Simulation summary

Mg2SnTe3 [P-3m1]
functional: DFT (PBEsol)
lowest optical phonon at the zone centre (negative if imaginary): 57.58 cm⁻¹

Zn3CdMg2Te6 [No. 156], +2.4% biaxial strain in the (0001) plane, other dimensions held
functional: DFT (PBEsol)
lowest optical phonon at the zone centre (negative if imaginary): 21.81 cm⁻¹